r2SCAN run on Ba3Sr15Ni2 (R3m) finished: volume = 52.4 Å³/atom